First-principles data

With RPBE-D3//r²SCAN+rVV10, we obtain for GeH4 adsorbed on β-Si3N4(0001) with 6.0 NH2 and 6.0 NH per nm² (coverage 0.67 per nm², intact) (remark: not checked against measurements) an adsorption energy, negative when adsorption is favourable of -0.23 eV.